Calculated properties

r2SCAN meta-GGA predicts that InAuPd₄ [C2/m] has a reflectance (450 nm) of 51 %, a reflectance (550 nm) of 56 %, a reflectance (633 nm) of 60 % and a reflectance (650 nm) of 61 %.
HSE06 hybrid DFT predicts that CrPO₄F [C2/c] has a computed least direct gap of 1.34 eV.
r2SCAN+rVV10 gives K₈O₃Br₂ [C2/m] a nearest neighbours (K–O) of 2.56 Å and a nearest neighbours (K–Br) of 3.26 Å.
r2SCAN meta-GGA predicts that ScPuSe2 [R-3m] has an energy of formation of -1.9 eV per atom.
HSE06 hybrid DFT gives NiPS [P2₁3] a sizes of the largest moments within atomic spheres (Ni) of 1.02 μB.
r2SCAN meta-GGA gives ScCoRh2B [P4/mmm] a quadrupole coupling size (B) of 0.057 MHz and a highest NQR line (B) of 0.028 MHz.
r2SCAN+U gives K3Sr2WO6 [P-1] an energy above hull of 59 meV/atom and a density of 4.86 g/cm³.
r2SCAN meta-GGA gives InPdBaGe₂ [I4mm] an interband ε2 (3 eV) of 9.9 and an interband ε2 (5 eV) of 6.4.
r2SCAN meta-GGA gives DyH2 [Fm-3m] a mean Bader charge (Dy) of 1.64 e and a mean Bader charge (H) of -0.82 e.
HSE06 hybrid DFT gives Cd3TeO6 [R-3] a computed least direct gap of 2.48 eV, a computed band gap with spin-orbit coupling of 2.44 eV and a computed least direct gap with spin-orbit coupling of 2.47 eV.
r2SCAN+U predicts that RuMnSr₄O₈ [P4/mmm] has a states at the Fermi level per eV per atom of its element (Sr 4d) of 0.011, a states at the Fermi level per eV per atom of its element (Mn 3d) of 0.15, a states at the Fermi level per eV per atom of its element (Ru 4d) of 0.86 and a states at the Fermi level per eV per atom of its element (O 2p) of 0.067.
r2SCAN meta-GGA predicts that Zn₄Sr [Cmcm] has a field gradient Vzz (Sr) of 0.95 ×10²¹ V/m², a field gradient's asymmetry (Sr) of 0.90, a quadrupole coupling size (Sr) of 7.04 MHz and a highest NQR line (Sr) of 1.09 MHz.